Simulation summary

We ran r2SCAN + one-dimensional multiphonon theory with HSE06 coupling on an Au-for-Si substitution in 4H-SiC (h configuration on the Si sublattice, M(q = 0) = 3 μ_B, M(q = -1) = 2 μ_B) (remark: other routes probably dominate; such values missed their lab check badly, and real capture can be far faster) and found that its direct non-radiative multiphonon capture cross-section for holes at 300 K, defect initially in charge state -1 is 2.2e-22 cm².
We ran HISS + one-dimensional multiphonon theory with HSE06 coupling on a complex of an In vacancy defect and an O vacancy defect in monoclinic Ga1 In1 O4 Zn1 (No. 10) (ordered-cation model, In site coordinated by 6 O at 2.19 Å on average and O site by 3 In and 1 Zn at 2.12 Å on average, total magnetization 1 μB (q = +2) and 2 μB (q = +1), q = +2 in a metastable geometry) (remark: may be a broken-symmetry spin state; one charge is never the lowest (negative U); from an extrapolated curve; such values missed their lab check badly, and real capture can be far faster) and found that its direct non-radiative multiphonon capture cross-section for holes at 300 K, defect initially in charge state +1 is 4.3e-20 cm².
When interstitial W in wurtzite GaN (P63mc) (net spin 2 μB at charge +2 and 1 μB at charge +1, in a metastable form at charge +1) is calculated with r2SCAN + one-dimensional multiphonon theory with HSE06 coupling (remark: from an extrapolated curve; near or past the s-wave limit, so it only shows fast capture; such values missed their lab check badly, and real capture can be far faster), the electron-capture cross section of the +2 charge state at 300 K, direct multiphonon process is 3.8e-14 cm².
When a Na-for-Hf substitution in m-HfO2 (spin magnetic moments of 2 and 1 μB in charge states +1 and 0, respectively) is calculated with HISS + one-dimensional multiphonon theory with HSE06 coupling (remark: the same atoms are lower as another defect; one vibration describes it poorly; the host also self-traps holes; from an extrapolated curve; near or past the s-wave limit, so it only shows fast capture; such values missed their lab check badly, and real capture can be far faster), the direct non-radiative multiphonon capture cross-section for holes at 300 K, defect initially in charge state 0 is 2.3e-14 cm².
We ran r2SCAN + one-dimensional multiphonon theory with HSE06 coupling on a Pd-for-Zn substitution in B4 ZnO (spin magnetic moments of 3 and 2 μB in charge states +1 and 0, respectively) (remark: from an extrapolated curve; other routes probably dominate; such values missed their lab check badly, and real capture can be far faster) and found that its electron-capture cross section of the +1 charge state at 300 K, direct multiphonon process is 1.9e-16 cm².
We ran r2SCAN + one-dimensional multiphonon theory with HSE06 coupling on a complex of a monovacancy and a F interstitial defect in diamond-cubic Ge (spin magnetic moments of 0 and 1 μB in charge states +1 and 0, respectively) (remark: one charge would lose its carrier to a band; such values missed their lab check badly, and real capture can be far faster) and found that its direct non-radiative multiphonon capture cross-section for holes at 300 K, defect initially in charge state 0 is 4.1e-15 cm².
When a complex of C on a lattice site and Zn on a lattice site in diamond cubic Si (spin magnetic moments of 1 and 0 μB in charge states -1 and -2, respectively) is calculated with HISS + one-dimensional multiphonon theory with HSE06 coupling (remark: such values missed their lab check badly, and real capture can be far faster), the electron-capture cross section of the -1 charge state at 300 K, direct multiphonon process is 7.9e-19 cm².
We ran r2SCAN + one-dimensional multiphonon theory with HSE06 coupling on Ge on N's site in beta-Si3N4 (P63/m) (on the N site with 3 Si neighbours at a mean 1.74 Å, net spin 1 μB at charge -2 and 0 μB at charge -3) (remark: it has rearranged away from the named sites; one charge is never the lowest (negative U); the repulsion is overstated; such values missed their lab check badly, and real capture can be far faster) and found that its electron-capture cross section of the -2 charge state at 300 K, direct multiphonon process is 4.9e-22 cm².
When an O-for-P substitution in zincblende GaP (No. 216) (spin magnetic moments of 0 and 1 μB in charge states +1 and 0, respectively) is calculated with HISS + one-dimensional multiphonon theory with HSE06 coupling (remark: this level is far from its measurements; other routes probably dominate; such values missed their lab check badly, and real capture can be far faster), the direct non-radiative multiphonon capture cross-section for holes at 300 K, defect initially in charge state 0 is 2.6e-24 cm².
When an Ir-for-Si substitution in low quartz (SiO2) (μ_tot(q = +1) = 0 μB, μ_tot(q = 0) = 1 μB, q = 0 in a metastable atomic configuration) is calculated with HSE06 + one-dimensional multiphonon theory (remark: such values missed their lab check badly, and real capture can be far faster), the direct non-radiative multiphonon capture cross-section for holes at 300 K, defect initially in charge state 0 is 9.9e-19 cm², the direct non-radiative multiphonon capture cross-section for holes at 150 K, defect initially in charge state 0 is 6.3e-19 cm², the direct non-radiative multiphonon capture cross-section for holes at 450 K, defect initially in charge state 0 is 1.9e-18 cm², the Cp (300 K, direct multiphonon capture, defect charge q = 0 before capture) is 5.6e-12 cm³/s and the activation energy of the hole capture cross section near 300 K for charge state 0 is 0.03 eV.
When a N interstitial defect in monoclinic Ga2O3 (μ_tot(q = 0) = 1 μB, μ_tot(q = -1) = 0 μB, q = -1 in a metastable atomic configuration) is calculated with DD-r2SCAN + one-dimensional multiphonon theory with HSE06 coupling (remark: such values missed their lab check badly, and real capture can be far faster), the electron-capture cross section of the 0 charge state at 300 K, direct multiphonon process is 2.3e-16 cm².
We ran HSE06 + one-dimensional multiphonon theory on a S-for-O substitution in α-Al2O3 (No. 167) (spin magnetic moments of 0 and 1 μB in charge states +4 and +3, respectively) (remark: it has rearranged away from the named sites; one charge is never the lowest (negative U); an unsure charge correction; the carrier changes its orbital on the way; from an extrapolated curve; other routes probably dominate; such values missed their lab check badly, and real capture can be far faster) and found that its electron-capture cross section of the +4 charge state at 300 K, direct multiphonon process is 2.8e-19 cm², its electron-capture cross section of the +4 charge state at 150 K, direct multiphonon process is 2.2e-19 cm², its electron-capture cross section of the +4 charge state at 450 K, direct multiphonon process is 7.2e-19 cm², its Cn (300 K, direct multiphonon capture, defect charge q = +4 before capture) is 5.3e-12 cm³/s and its thermal activation energy of σn near 300 K, electron capture at q = +4 is 0.04 eV.